Computed values

compound, space group, case, method, remark, result
SrRhGe3, I4mm, -, HSE06, -, bulk modulus B0 89 GPa
FeLaMnSn2, "I-4m2, No. 119", -, PET-OMat-S (machine-learned potential), not the ground state; without LO-TO splitting, highest optical phonon frequency at Γ 219 1/cm
Lu2Se3, "C2/m, No. 12", -, r2SCAN, -, Debye temperature from elastic constants 238.9 K
T-NbO4Y, -, uniaxial strain ∥ [001]: -1.5%, r²SCAN+D3(BJ), -, strain-induced change in total energy 1.768 meV atom⁻¹; uniaxial stress (tension positive) -3.124 GPa
CaO4W, "P2/c, No. 13", +1.6% biaxial strain parallel to (100), PET-MAD-S 1.6 (machine-learned potential), -, strain-induced change in total energy 3.297 meV atom⁻¹; average in-plane stress (σxx + σyy)/2 (tensile > 0) 2.603 GPa
K2MoCl4Br2, I4/mmm, -, r2SCAN, -, lowest optical-branch frequency at the BZ center (negative for an imaginary mode) -50.72 1/cm
MgTa3, "P4/mmm, No. 123", -, HISS, -, lowest optical-branch frequency at the BZ center (negative for an imaginary mode) 110.5 1/cm
BaIn2O4, "Fd-3m, No. 227", at p = 6 GPa, PBEsol, without LO-TO splitting, highest optical phonon frequency at Γ 613 1/cm
CoPdAs, F-43m, on the lattice of RuPdAs, PBEsol, without LO-TO splitting, highest optical phonon frequency at Γ 209 1/cm
InPd3, "Pm-3m, No. 221", uniaxial strain ∥ [001]: +2%, LDA, without LO-TO splitting, highest optical phonon frequency at Γ 214 1/cm
Cl6STl2, "Fm-3m, No. 225", -, PBEsol, -, mass density 4.879 g/cm³; average nearest-neighbor distance 2.552 angstrom; a 9.618 angstrom; mean bond length between the Tl site and its 12 nearest neighbours 3.402 angstrom
CdIn2O6Zn2, "R3m, No. 160", at p = 5 GPa, r²SCAN+rVV10, -, volume 12.9 Å³ per atom